First-principles data

gas-phase DEA reaction HfF3(OH) + e⁻ → HfF2(OH)⁻ + F
functional: r2SCAN-D4//ωB97X-D3(BJ)
remark: not checked against measurements
thermodynamic energy threshold E_thr at 0 K: 6.13 eV

gas-phase dissociative electron attachment e⁻ + SiCl3(NMe2) → SiCl3 + NMe2⁻
functional: r2SCAN-D4//ωB97X-D3(BJ)
remark: not checked against measurements
thermodynamic energy threshold E_thr at 0 K: 3.37 eV

gas-phase dissociative ionization e⁻ + Zn(iBu) → Zn + iBu⁺ (rearranged) + 2 e⁻
functional: r2SCAN-D4//ωB97X-D3(BJ)
remark: not checked against measurements
thermodynamic energy threshold E_thr at 0 K: 7.05 eV

the gas-phase dissociative electron attachment e⁻ + PH(OMe) → P(OMe) + H⁻
functional: r2SCAN-D4//ωB97X-D3(BJ)
remark: not checked against measurements
thermodynamic energy threshold E_thr at 0 K: 2.39 eV

gas-phase ion-pair formation e⁻ + AlH2Et → AlH2⁻ + C2H5⁺ + e⁻
functional: ωB97M-V//ωB97X-D3(BJ)
remark: not checked against measurements
thermodynamic energy threshold E_thr at 0 K: 10.21 eV

process YBr(g) + e⁻ → Y⁺(g) + Br(g) + 2e⁻
functional: PBE0-D3(BJ)//ωB97X-D3(BJ)
remark: not checked against measurements; includes a large, rough spin-orbit shift; a ground state's spin is unsure
thermodynamic energy threshold E_thr at 0 K: 10.70 eV

gas-phase ion-pair formation e⁻ + SeHMe → SeH⁻ + CH3⁺ + e⁻
functional: r2SCAN-D4//ωB97X-D3(BJ)
remark: not checked against measurements
thermodynamic energy threshold E_thr at 0 K: 10.52 eV

electron-impact cracking of SnF2Cl gas to SnFCl⁺ + F + 2e⁻
functional: B2GP-PLYP-D3(BJ)//ωB97X-D3(BJ)
remark: not checked against measurements
thermodynamic energy threshold E_thr at 0 K: 13.11 eV

NO + I⁺ + 2e⁻ channel in the electron ionization of gas-phase NOI
functional: ωB97M-V//ωB97X-D3(BJ)
remark: not checked against measurements
thermodynamic energy threshold E_thr at 0 K: 10.75 eV

gas-phase dissociative electron attachment e⁻ + MgCp(NCO) → Mg(NCO)⁻ + Cp
functional: PBE0-D3(BJ)//ωB97X-D3(BJ)
remark: not checked against measurements
thermodynamic energy threshold E_thr at 0 K: 1.91 eV

dissociative electron attachment to gas-phase AlHFCl yielding F⁻ and AlHCl
functional: B2GP-PLYP-D3(BJ)//ωB97X-D3(BJ)
remark: not checked against measurements
thermodynamic energy threshold E_thr at 0 K: 3.33 eV

the gas-phase dissociative electron attachment e⁻ + SiHBr2I → SiBr2I + H⁻
functional: ωB97M-V//ωB97X-D3(BJ)
remark: not checked against measurements
thermodynamic energy threshold E_thr at 0 K: 2.92 eV

dissociative electron attachment to gas-phase Ge(SiH3) giving Ge⁻ + SiH3
functional: CCSD(T)//ωB97X-D3(BJ)
remark: not checked against measurements
thermodynamic energy threshold E_thr at 0 K: 1.03 eV

the gas-phase dissociative ionization e⁻ + Co(SiCl3)(CO)3 → Co(SiCl3)(CO)2 + CO⁺ + 2 e⁻
functional: r2SCAN-D4//ωB97X-D3(BJ)
remark: not checked against measurements; the double hybrid and the other functionals disagree; a ground state's spin is unsure
thermodynamic energy threshold E_thr at 0 K: 15.93 eV

the gas-phase dissociative electron attachment e⁻ + Zr(iPr)(OMe)3 → Zr(OMe)3 + iPr⁻
functional: PBE0-D3(BJ)//ωB97X-D3(BJ)
remark: not checked against measurements
thermodynamic energy threshold E_thr at 0 K: 2.94 eV

gas-phase ion-pair formation e⁻ + Mo(NtBu)2Br2 → Mo(NtBu)2Br⁺ + Br⁻ + e⁻
functional: PBE0-D3(BJ)//ωB97X-D3(BJ)
remark: not checked against measurements
thermodynamic energy threshold E_thr at 0 K: 7.55 eV